Computed values

compound  case  functional  remark  shortest O–Al bond length [angstrom]  max. O-Al bond distance [angstrom]  r(O_surf–Si_ads) [angstrom]
bare (0001) surface of α-Al₂O₃  surface O atom (bonded to 2 Al, and to Si of the adsorbate; 0.4 Å above the adsorbate-free surface's top heavy atom) beside reacted SiMe3(OMe) (split into C3H9OSi (on Al and O) and CH3 (on Al)), coverage 0.73 per nm²  r²SCAN+rVV10  other products may be lower  1.94  2.02  1.67